{"formula": "a free-standing (001) film of 6 cation layers cut from polar orthorhombic (Pca21) HfO2", "case": "polar axis c, 1×2 cell, with 3 × (F⁻ added on the positive face and O replaced by F on the negative face) per 52 Å² cell", "xc": "r2SCAN+rVV10", "remark": "not checked against measurements; it may have no barrier to the lower form; only metastable", "in-plane polar displacement of cations relative to anions at the film centre (magnitude) [Å]": 0.041}